Formula & Case & Functional & Remark & Initial-state O 1s binding energy relative to the average for oxygen in the defect-free film [eV] & Initial-state O 1s core-level shift (CLS) from the same atom's binding energy in the pristine structure [eV] \\
\hline
amorphous-phase InGaZnO4 & O atom (of a hydroxyl; neighbours Zn at 2.08 Å (which has 4 O), In at 2.22 Å (6 O), Zn at 2.26 Å (5 O); H at 0.969 Å; 0.97 Å from the defect) at interstitial H (charge -1; as a hydroxyl; nearest metals Zn at 2.4 Å, Zn at 2.5 Å, In at 2.6 Å, Zn at 3.0 Å and Ga at 3.4 Å) & DFT (r2SCAN) & not checked against measurements; a learned potential made the glass; metals trap two of the electrons, and in HSE06 such forms are almost never as stable as charge +1; without the cell's charged background, about 0.2 eV higher per unit of positive charge; with the core hole its sign may differ & 0.43 & 0.18 \\